First-principles data

Q: What does DFT-PBEsol give for In2Ni4Zr2CdAl in Amm2 (remark: doubtful: the cell and its end members may not have kept one structure)?
A: The energy of mixing from CdZrNi2In and AlZrNi2In in the Cmmm structure is 2.405 meV/atom.